Computed values

We ran r²SCAN+rVV10 on the reaction Si-H + H2O → Si-OH + H2 of one molecule with one Si-H bond in SiN:H (amorphous, H content 20 at.%, model Si44N62H26) (at one 1.48 Å bond picked for a low transition state, with the attacked Si bonded to 1 H and 3 N, and the leaving H to 1 Si) (remark: barely checked against measurements; the glass is a bond-switching model; other bonds change too; probably about 0.2 eV too low, to judge by coupled cluster on molecules) and found that its transition-state energy (relative to the free gas and the empty glass) is 0.88 eV and its activation barrier (from the molecule's lowest state beside the bond) is 1.68 eV. When the reaction Hf-O + CH3OH → Hf-OCH3 + H-O of one molecule with one Hf-O bond in amorphous HfO2 (mean over 2 typical bonds) is calculated with rev-vdW-DF2 on r²SCAN+rVV10 geometries (remark: barely checked against measurements; a learned potential made the glass; probably about 0.2 eV too low, to judge by coupled cluster on molecules; the search is unsure in glasses with a metal; many such bonds gave no path; the molecule may have easier ways to react; at some sites the attacked bond doesn't fully break; at some sites a higher saddle may lie on the way), the transition-state energy (relative to the free gas and the empty glass) is 4.04 eV. When the reaction O-H* + HfCpCl3 → O-HfCl3* + CpH (HfCpCl3 = trichloro(cyclopentadienyl)hafnium) on β-Si3N4(0001) surface with OH and NH densities of 6.0 and 6.0 nm⁻², respectively (1.50 nm² cell) is calculated with rev-vdW-DF2//r²SCAN+rVV10 (remark: r2SCAN+rVV10 missed its lab check on barriers; the slab has a lower form), the transition-state energy (relative to the separated reactants) is 0.65 eV. When the reaction O-H* + Ru(EtCp)2 → O-Ru(EtCp)* + EtCpH (Ru(EtCp)2 = bis(ethylcyclopentadienyl)ruthenium) at a full inhibitor layer of (diethylamino)trimethylsilane (bound by SiMe3(NEt2) + H* → SiC3H9* + C4H11N; 2.8 per nm²), less one molecule per cell, on OH-terminated amorphous SiO2 (4.1 OH nm⁻²) (1.45 nm² cell) is calculated with ωB97M-V//r²SCAN+rVV10 (remark: not checked against measurements; one patch of a glass that a learned potential made; the slab has a lower form), the transition-state energy (relative to the separated reactants) is 1.73 eV, the activation barrier (from the adsorbed state) is 2.67 eV, the reaction energy (from the separated reactants to the adsorbed products) is 0.88 eV and the reaction energy (from the separated reactants to the separated products) is 2.01 eV. We ran rev-vdW-DF2//r²SCAN+rVV10 on the reaction Mo(C6H6)2 → C12H11Mo* + H* (by C-H scission) on bare Co(0001) (0.84 nm² cell) (remark: r2SCAN+rVV10 missed its lab check on barriers; a higher saddle may lie on the way; a structure isn't fully relaxed; crowded by its periodic images) and found that its transition-state energy (relative to the separated reactants) is -1.26 eV. We ran rev-vdW-DF2//r²SCAN+rVV10 on the reaction Hf(OtBu)4 → Hf(OtBu)3* + OtBu* (Hf(OtBu)4 = tetrakis(tert-butoxo)hafnium) on hydroxylated (-111) surface of monoclinic ZrO2, with 4.5 bridging OH groups per nm² (1.33 nm² cell) (remark: r2SCAN+rVV10 missed its lab check on barriers; a lower path may exist; crowded by its periodic images; the saddle may be that of another motion) and found that its transition-state energy (relative to the separated reactants) is -0.95 eV. We ran PBE0-D3(BJ) on r²SCAN+rVV10 geometries on the reaction Si-O + HCl → Si-Cl + H-O of one molecule with one Si-O bond in carbon-bridged OSG (SiCOH) with bridging CH2:O = 1:3 (model Si32C16O48H32) (mean over 3 typical bonds) (remark: barely checked against measurements; the glass is a bond-switching model; probably about 0.2 eV too low, to judge by coupled cluster on molecules; at some sites the attacked bond doesn't fully break; a higher saddle may lie on the way; at some sites a higher saddle may lie on the way) and found that its transition-state energy (relative to the free gas and the empty glass) is 1.61 eV and its activation barrier (from the molecule's lowest state beside the bond) is 1.91 eV. We ran r²SCAN+rVV10 on the reaction C6H4N3* + H2 → benzotriazole + H* at a full inhibitor layer of benzotriazole (bound by benzotriazole + OH* → C6H4N3* + H2O; 3.6 per nm²) on OH-terminated amorphous Al2O3 (7.2 OH nm⁻²) (1.11 nm² cell) (remark: this method missed its lab check on layers' densities and losses; one patch of a glass that a learned potential made; other bonds change too; the slab has a lower form) and found that its transition-state energy (relative to the separated reactants) is 1.41 eV, its reaction energy (from the separated reactants to the adsorbed products) is 0.40 eV, its reaction energy (from the separated reactants to the separated products) is 1.85 eV and its desorption energy of the gaseous product is 1.45 eV. When the reaction [I]* + Hf(NMe2)4 → NMe2* + [I]Hf(NMe2)3 (Hf(NMe2)4 = tetrakis(dimethylamido)hafnium) at a full inhibitor layer of iodoethane (bound by EtI → C2H4* + I* + ½ H2; 2.7 per nm²), less one molecule per cell, on clean (110) surface of tungsten (1.48 nm² cell) is calculated with rev-vdW-DF2//r²SCAN+rVV10 (remark: not checked against measurements; from a constrained structure, not a true saddle; the reference layer relaxed to a lower form), the transition-state energy (relative to the separated reactants) is 0.06 eV and the activation barrier (from the adsorbed state) is 0.92 eV. We ran r²SCAN+rVV10 on the reaction Hf(OtBu)4 → C16H35HfO4* + H* (by C-H scission; Hf(OtBu)4 = tetrakis(tert-butoxo)hafnium) at a full inhibitor layer of (dimethylamino)trimethylsilane (bound by SiMe3(NMe2) → SiC5H14N* + ½ H2; 1.9 per nm²), less one molecule per cell, on bare Ru(0001) (1.57 nm² cell) (remark: not checked against measurements; an unconfirmed saddle; the inhibitors move aside, over an unknown barrier) and found that its transition-state energy (relative to the separated reactants) is -0.62 eV, its activation barrier (from the adsorbed state) is 0.62 eV and its shift of the transition-state energy by the inhibitor (inhibited less uninhibited surface, each at its best site) is 1.70 eV. We ran r²SCAN+rVV10 on the reaction HfCl4 → HfCl3* + Cl* at a full inhibitor layer of trimethoxy(propyl)silane (bound by Si(nPr)(OMe)3 → SiC6H15O3* + ½ H2; 1.8 per nm²) on clean (111) surface of platinum (1.67 nm² cell) (remark: not checked against measurements; the top may be a constrained point on the way into the layer) and found that its transition-state energy (relative to the separated reactants) is -0.92 eV and its shift of the transition-state energy by the inhibitor (inhibited less uninhibited surface, each at its best site) is 0.76 eV. When the reaction Mo(NMe2)4 → Mo(NMe2)3* + NMe2* (Mo(NMe2)4 = tetrakis(dimethylamido)molybdenum) at a full inhibitor layer of acetylacetone (enol) (bound by Hacac → C5H7O2* + ½ H2; 3.3 per nm²), less one molecule per cell, on clean (110) surface of molybdenum (1.54 nm² cell) is calculated with optB88-vdW//r²SCAN+rVV10 (remark: not checked against measurements; a structure isn't fully relaxed; from a constrained structure, not a true saddle), the transition-state energy (relative to the separated reactants) is 0.74 eV, the activation barrier (from the adsorbed state) is 1.87 eV and the shift of the transition-state energy by the inhibitor (inhibited less uninhibited surface, each at its best site) is 4.58 eV. When the reaction Si-N + HCl → Si-Cl + H-N of one molecule with one Si-N bond in a-SiCN:H with 39 at.% H (modeled as Si36N22C28H54) (mean over 3 typical bonds) is calculated with r²SCAN on r²SCAN+rVV10 geometries (remark: barely checked against measurements; the glass is a bond-switching model; probably about 0.2 eV too low, to judge by coupled cluster on molecules; many such bonds gave no path; at some sites a higher saddle may lie on the way), the transition-state energy (relative to the free gas and the empty glass) is 0.88 eV. We ran r²SCAN+rVV10 on the reaction [C2H5S]* + Hf(NMe2)4 → NMe2* + [C2H5S]Hf(NMe2)3 (Hf(NMe2)4 = tetrakis(dimethylamido)hafnium) at a full inhibitor layer of ethanethiol (bound by EtSH → C2H5S* + ½ H2; 6.1 per nm²) on bare Cu(111) (1.48 nm² cell) (remark: not checked against measurements; a higher saddle may lie on the way; a surface atom is drawn up, over an unknown barrier; an inhibitor lifts off the surface, over an unknown barrier; from a constrained structure, not a true saddle; includes a rearrangement of the surface; the top may be a constrained point on the way into the layer) and found that its transition-state energy (relative to the separated reactants) is 2.50 eV. When the reaction MoO2Br2 → MoO2Br* + Br* on amorphous Ta2O5 with 4.7 OH per nm² (1.27 nm² cell) is calculated with HSE06-D3(BJ)//r²SCAN+rVV10 (remark: r2SCAN+rVV10 missed its lab check on barriers; a higher saddle may lie on the way; one patch of a glass that a learned potential made; other bonds change too; the saddle may be that of another motion; the slab has a lower form), the transition-state energy (relative to the separated reactants) is -1.63 eV. We ran optB88-vdW//r²SCAN+rVV10 on the reaction [C4H9S]* + WCl5 → Cl* + [C4H9S]WCl4 at a full inhibitor layer of butanethiol (bound by BuSH → C4H9S* + ½ H2; 5.6 per nm²) on bare TiN(100) (1.78 nm² cell) (remark: not checked against measurements; from a constrained structure, not a true saddle; other bonds change too; the reference layer relaxed to a lower form; the top may be a constrained point on the way into the layer) and found that its transition-state energy (relative to the separated reactants) is 2.02 eV. We ran r²SCAN+rVV10 on the reaction Si-O + HF → Si-F + H-O of one molecule with one Si-O bond in Si40O40N18C10H14 model of amorphous SiOCN with 11 at.% hydrogen (at one 1.63 Å bond picked as typical, with the attacked Si bonded to 2 O, 1 N and 1 C, and the leaving O to 2 Si at an angle of 126° to the bond) (remark: barely checked against measurements; the glass is a bond-switching model; probably about 0.2 eV too low, to judge by coupled cluster on molecules; the attacked bond doesn't fully break) and found that its transition-state energy (relative to the free gas and the empty glass) is 1.12 eV and its activation barrier (from the molecule's lowest state beside the bond) is 1.90 eV. When the reaction Si-CH3 + H2O → Si-OH + CH4 of one molecule with one Si-CH3 bond in porous organosilicate glass (SiCOH) with a CH3:Si ratio of 2:3 (Si27C18O45H54 model) (at one 1.84 Å bond picked as typical, with the attacked Si bonded to 3 O and 1 C, and the leaving C to 3 H and 1 Si at angles of 111°, 111° and 112° to the bond) is calculated with r²SCAN on r²SCAN+rVV10 geometries (remark: barely checked against measurements; the glass is a bond-switching model; probably about 0.2 eV too low, to judge by coupled cluster on molecules), the transition-state energy (relative to the free gas and the empty glass) is 1.96 eV and the activation barrier (from the molecule's lowest state beside the bond) is 2.04 eV. We ran RPBE//r²SCAN+rVV10 on the reaction AsH3(g) → AsH2* + H* (dissociative adsorption; AsH2 goes to the Ge atom and H to the Si atom) at the two atoms of one dimer (bare Si and bare Ge) on clean, fully strained Si0.5Ge0.5(001)-2×1, lattice-matched in plane to Si (strain −2.0%) (2.36 nm² cell) (remark: r2SCAN+rVV10 missed its lab check on barriers; a higher saddle may lie on the way; one random arrangement of the alloy) and found that its transition-state energy (relative to the separated reactants) is 0.64 eV and its reverse barrier is 2.14 eV. When the reaction NH3(g) → NH2* + H* (dissociative adsorption) at two neighbouring atoms of a step's edge (bare Si and bare Si) on otherwise H-covered 4H-SiC(000-1) with bilayer steps (2.62 nm² cell) is calculated with RPBE//r²SCAN+rVV10 (remark: r2SCAN+rVV10 missed its lab check on barriers; a spin crossing wasn't calculated; a structure isn't fully relaxed; its electronic state is in doubt), the transition-state energy (relative to the separated reactants) is -0.59 eV. When the etch step Cl(g) → Cl (on its neighbour Si), with none of the surface's bonds parted (the first reaction of Cl• near the Si-Si back bond of (*Si)2SiCl2; once the site has reacted with 1 HCl) on Si(100) 2×1 with both atoms of every dimer bearing one H (1.18 nm² cell) is calculated with HSE06-D3(BJ)//r²SCAN+rVV10 (remark: this method missed its lab check on barriers; a barrierless path may exist; another bond may react more easily; its electronic state is in doubt; semilocal DFT tends to lower or remove radicals' barriers; the etchant has already bound at the start; the saddle may be that of another motion; without the halogen atom's spin-orbit coupling), the transition-state energy (relative to the separated reactants) is -1.07 eV. When the reaction Si-N + H2 → Si-H + H-N of one molecule with one Si-N bond in silicon-rich hydrogenated amorphous silicon nitride (SiN:H) with 13% H (modelled as Si52N56H16) (at one 1.71 Å bond picked as typical, with the attacked Si bonded to 4 N, and the leaving N to 3 Si at angles of 105° and 117° to the bond) is calculated with PBE0-D3(BJ) on r²SCAN+rVV10 geometries (remark: barely checked against measurements; the glass is a bond-switching model; other bonds change too; probably about 0.2 eV too low, to judge by coupled cluster on molecules; the attacked bond doesn't fully break), the transition-state energy (relative to the free gas and the empty glass) is 2.20 eV and the activation barrier (from the molecule's lowest state beside the bond) is 2.32 eV.